Calculated properties

## CsSrFeO$_3$ (cesium strontium iron oxide) (space group Cmce)
r²SCAN results
magnetic moment: 0.0 Bohr magnetons per atom

## CoIr (space group R-3m), on the lattice of CoFe
LDA results
remark: doubtful
magnetic moment: 0.4 Bohr magnetons per atom

## Ni3SeO6 (space group R3)
HSEsol results
remark: not the ground state
magnetic moment: 0.6 Bohr magnetons per atom

## Gd$_8$O$_8$S$_3$Te (space group P4/mmm)
PBE+U results
magnetic moment: 0.0 Bohr magnetons per atom

## CrNbO$_4$ (chromium niobium oxide) (space group I$\bar{4}$m2)
PBEsol results
magnetic moment: 0.5 Bohr magnetons per atom

## Y2NiSiO6 (space group P4/mmm)
LAK results
magnetic moment: 0.2 Bohr magnetons per atom

## Re$_3$Mn$_3$In$_2$C$_2$ (rhenium manganese indium carbide) (space group P4mm), biaxial ε$_∥$ = +1%, (110) plane
PBEsol results
remark: not the ground state
magnetic moment: 0.7 Bohr magnetons per atom

## Cr3NaN (space group P-4m2)
r²SCAN results
magnetic moment: 0.0 Bohr magnetons per atom

## HfNbTi$_2$O$_8$ (hafnium niobium titanium oxide) (space group Pm)
PBE results
magnetic moment: 0.1 Bohr magnetons per atom

## Mn$_2$ZnTe$_3$ (manganese zinc telluride) (space group P$\bar{3}$m1), -1.5% axial strain in the [0001] direction
HSEsol results
magnetic moment: 1.6 Bohr magnetons per atom

## RuPb$_2$TaO$_6$ (ruthenium lead tantalum oxide) (space group Fm$\bar{3}$m)
PBEsol results
magnetic moment: 0.1 Bohr magnetons per atom

## YCrSeO$_6$ (space group P$\bar{3}$1c)
PBE+U results
magnetic moment: 0.3 Bohr magnetons per atom

## Ba$_2$HfMnO$_6$ (barium hafnium manganese oxide) (space group P4/mmm)
PBE+U results
magnetic moment: 0.0 Bohr magnetons per atom

## CuNi$_2$O$_3$ (copper nickel oxide) (space group C2/m), -0.8% axial strain in the [001] direction
PBEsol results
magnetic moment: 0.1 Bohr magnetons per atom

## DyY intermetallic (space group R$\bar{3}$m)
LDA (VWN) results
magnetic moment: 2.4 Bohr magnetons per atom

## NiTe (nickel telluride) (space group P6$_3$/mmc), cell parameters taken from CrTe
MS2 results
magnetic moment: 0.4 Bohr magnetons per atom